Ti2Nb2C3 in No. 12, (001)-oriented surface, 15.8 Å thick film by HSE06 → work function φ 3.30 eV
Mg4Au3Bi in No. 166 by r2SCAN → density of states within about 0.4 eV of the Fermi energy 0.276 states/eV per atom
Ca2CdAs2 in Cmc21, neutral As vacancy (8-fold site), 30-atom cell by mBEEF → total spin magnetic moment of the cell 1 μ_B, maximum spin magnetic moment on a single atom 0.081 μ_B
ZrTa3Ga2 in Fmm2 by r2SCAN → lattice parameter a 5.166 angstrom, unit-cell edge length b 9.071 angstrom, length of lattice vector c 8.953 angstrom, density ρ 12.25 g/cm3, average nearest-neighbor distance 2.679 angstrom, shortest interatomic contact 2.583 angstrom
YCu2Sb2S2O4 in No. 139, neutral Sb on the Cu site, 44-atom supercell, elemental reference states by LDA (remark: doubtful: it includes the strain energy of another functional's geometry) → formation energy 1.10 eV
RbKAgP in Amm2 by r²SCAN+SOC → calculated widest gap in the density of states around EF 1.412 eV, calculated energy of the lowest unoccupied state relative to the highest occupied state 1.412 eV
LaFe2Si in R3m by r2SCAN → density of states within about 0.2 eV of the Fermi energy 0.689 states/eV per atom, Fermi velocity averaged over the Fermi surface 2.482 10⁵ m/s, spin polarisation of the electronic states near the Fermi level 20.81 %, maximum spin magnetic moment on a single atom 2.138 μ_B
YCuS2 in No. 19, (001)-oriented surface, 12.4 Å thick film by HSE06 → calculated bandgap 2.15 eV
AgAuCl4 in No. 15, atomically thin sheet, N = 2 layers by r²SCAN+D3(BJ) → EA 6.06 eV
PbSnSSe in Pm by r²SCAN+rVV10 → harmonic mean of the directional hole effective masses 1.324 m₀
V4InC2Sb in P-6m2, (11-20) surface, 4.6 Å film by PET-OMAD-S (machine-learned potential) → E_surf 2.10 J m-2
BaBePH in No. 156, (11-20)-oriented surface, 13.9 Å thick film by vdW-DF3-opt1 (remark: doubtful: it includes the strain energy of another functional's geometry) → E_surf 0.75 J m-2
Sr2In in No. 157, Hg on the In site (6-fold site), on 1 of 9 sublattice sites by OFR2 → density of states within about 0.4 eV of the Fermi energy 0.937 states/eV per atom
TiW in No. 59, neutral Ti vacancy (next to 8 Ti and 6 W), supercell size: 32 atoms by r2SCAN → density of states within about 0.4 eV of the Fermi energy 1.051 states/eV per atom
Heusler MnFe2Si, Lu on the Mn site, on 1 of 8 sublattice sites by SevenNet-l3i5 (machine-learned potential) → substitution energy E_sub 1.00 eV
Hf5Al11 in No. 99, neutral Al vacancy (site 4 of 7), supercell size: 32 atoms by r²SCAN+D3(BJ) → density of states within about 0.4 eV of the Fermi energy 0.363 states/eV per atom
Ag2SnSb in No. 11, neutral H at an interstitial site, 32-atom supercell, elemental reference states by r²SCAN+SOC (remark: doubtful: it includes the strain energy of another functional's geometry) → formation energy 0.72 eV
Ta3SiGe5 in No. 5 by PET-OMat-S (machine-learned potential) → B0 155 GPa
HfTiNbSi6 in No. 44 by PBEsol → formation enthalpy -0.49 eV per atom
Ba4Sr5Ir in I4/mmm, neutral Ba vacancy, 30-atom cell by r²SCAN+SOC → density of states within about 0.4 eV of the Fermi energy 1.111 states/eV per atom
TiW8 in No. 139, (110)-oriented surface, 6.7 Å thick film by EAM (force field) → E_surf 2.65 J m-2
ScAl5N6 in No. 115, neutral Sc vacancy, supercell size: 48 atoms by r2SCAN → total spin magnetic moment of the cell 1.001 μ_B, maximum spin magnetic moment on a single atom 0.172 μ_B
Sc4Rh2PdZn in R-3m, Ta substituting for Sc (next to 1 Pd, 4 Rh and 3 Zn), 1 in 16 by SevenNet-l3i5 (machine-learned potential) → substitution energy E_sub 1.13 eV
Hf2Ni2Zn3 in No. 12, (100)-oriented surface, 12.3 Å thick film by HSE06 → density of states within about 0.2 eV of the Fermi energy 0.407 states/eV per atom
Cs2MnCl6 in Fm-3m, (110) surface, 14.3 Å film by WC → EA 5.17 eV
HfZr2Ti5N8 in No. 160 by BLYP → density of states within about 0.4 eV of the Fermi energy 0.417 states/eV per atom
HfV2P in No. 63, (100)-oriented surface, 6.7 Å thick film by r²SCAN+SOC → work function φ 3.57 eV
La2CoCuC in P4/mmm, neutral Co interstitial, 30-atom cell, from the pure elements by HSE06 (remark: doubtful: it includes the strain energy of another functional's geometry) → formation energy 1.82 eV
Bi3InSe6 in No. 8, Ge on the Bi site (site 1 of 3), on 1 of 9 sublattice sites by PBEsol (remark: doubtful: it includes the strain energy of another functional's geometry) → substitution energy E_sub 0.70 eV
MgLaIrSi2 in No. 119, (100)-oriented surface, 6.2 Å thick film by optB86b-vdW → calculated bandgap 0.00 eV
Ta2NbMo13 in No. 123 by r²SCAN+D3(BJ)-ATM → mean atomic volume 15.9 A^3/atom
HfZrTi6Pd8In4Sb4 in No. 5 by r2SCAN → mean atomic volume 20.1 A^3/atom